Zn2Ca2SrSi2 [R-3m], neutral strontium antisite on the calcium site, 28-atom cell by r2SCAN → mean outward NN displacement Δr around the defect 0.013 Å, maximum atomic displacement in the host lattice 0.055 Å
ZnSc6GeN8 [P-42m], neutral zinc antisite on the scandium site (site 3 of 3), 32-atom cell by r2SCAN → mean outward NN displacement Δr around the defect -0.036 Å, maximum atomic displacement in the host lattice 0.048 Å
CdZnS2 [Pmm2], neutral Zn-on-Cd antisite (site 2 of 2), 24-atom cell by r2SCAN → mean outward NN displacement Δr around the defect -0.162 Å, maximum atomic displacement in the host lattice 0.173 Å
InAu2Ca [Fm-3m], neutral gold antisite on the indium site, 32-atom cell by r2SCAN → mean outward NN displacement Δr around the defect 0.063 Å, maximum atomic displacement in the host lattice 0.085 Å
SrRuFeGe2 [I-4m2], neutral Fe vacancy, 25-atom cell by r2SCAN → mean outward NN displacement Δr around the defect -0.269 Å, maximum atomic displacement in the host lattice 0.330 Å
Pd4SrSi2 [P42/mnm], neutral strontium monovacancy, 28-atom cell by r2SCAN → mean outward NN displacement Δr around the defect -0.048 Å, maximum atomic displacement in the host lattice 0.331 Å
ordered Ag7Sn0.5Ge0.5 [Amm2], neutral silver monovacancy (site 5 of 7), 32-atom cell by r2SCAN → mean outward NN displacement Δr around the defect -0.034 Å, maximum atomic displacement in the host lattice 0.059 Å
Zn6CdO7 [Imm2], neutral oxygen monovacancy (site 4 of 4), 28-atom cell by HSE06 → mean outward NN displacement Δr around the defect -0.167 Å, maximum atomic displacement in the host lattice 0.342 Å